DFT results

We ran vdW-DF3-opt2 on MgCd₂HgS₄ (I-42m) (+1.6% [100] uniaxial strain) and found that its V/N is 24.8 Å³ per atom.

When Sr2La2CuAgO8 (Amm2) is calculated with MACE-MPA-0 (machine-learned potential), the V/N is 14.2 Å³ per atom.

We ran r²SCAN0 on GaIn₅As₃Sb₃ (Pmm2) (+3.6% [100] uniaxial strain) (remark: doubtful) and found that its calculated band gap is 0.87 eV.

When ZrV₂WN₂ (P4mm) is calculated with PBEsol+DMFT, the largest long-lived d-shell local moment in the paramagnetic state is 0.348 Bohr magnetons, the largest instantaneous d-shell magnetic moment is 1.890 Bohr magnetons and the quasiparticle mass enhancement is 1.248.

When Zn₂SnSiP₄ (I-4) is calculated with GGA-PBEsol, the formation energy from the elements is -0.25 eV per atom.

We ran r²SCAN+rVV10 on F (Fmmm) (at 2 GPa) and found that its conduction-band effective mass is 1.44 m_0.

When CoPd₃ (P4/nmm) is calculated with r²SCAN, the V/N is 14.0 Å³ per atom.

When HfTiSn2Se8 (P-1) is calculated with r²SCAN+D3(BJ), the density ρ is 5.956 g cm⁻³, the ⟨d_NN⟩ is 2.628 Å, the a-axis length is 6.560 Å, the cell length b is 7.454 Å, the lattice parameter c is 7.569 Å and the mean Ti-site bond distance (CN = 6) is 2.594 Å.

When Ce₄IrSeS₂ (P2/m) is calculated with v2-sregTM, the density of states N(E) averaged over approximately E_F ± 0.2 eV is 1.970 states/eV per atom, the DOS spin polarization near E_F is 59.08 % and the maximum local spin moment is 0.795 Bohr magnetons.

We ran PBEsol+DMFT on Rb₂CoF₄ (I4/mmm) (-1% [110] uniaxial strain) and found that its largest long-lived d-shell local moment in the paramagnetic state is 2.930 Bohr magnetons and its largest instantaneous d-shell magnetic moment is 2.942 Bohr magnetons.

We ran DFT-LDA on ReTiSe₄ (Cmmm) (remark: doubtful: it includes the strain energy of another functional's geometry) and found that its formation energy from the elements is -0.45 eV per atom.

When CaLa₅S₈ (I-4) is calculated with HSE, the V/N is 23.5 Å³ per atom.

We ran MACE-MPA-0 (machine-learned potential) on La₂Y₂In₂O (I4/mmm) and found that its V/N is 27.0 Å³ per atom.

When TiTa₂S₂Se₄ (P3m1) is calculated with r²SCAN+D3(BJ), the a-axis length is 3.414 Å, the lattice parameter c is 19.41 Å, the density ρ is 6.695 g cm⁻³ and the ⟨d_NN⟩ is 2.543 Å.

We ran GGA-PBEsol on Hf₂CrIr₂CuGa₂ (P-4m2) and found that its density of states N(E) averaged over approximately E_F ± 0.2 eV is 0.475 states/eV per atom, its DOS spin polarization near E_F is -41.61 % and its maximum local spin moment is 1.589 Bohr magnetons.

When C₁₀H₄Bi₂S₂ (P2₁/c) ((001) plane strained biaxially by +2%, remaining dimensions unchanged) is calculated with HSE06+D3(BJ) (remark: doubtful), the calculated band gap is 0.52 eV.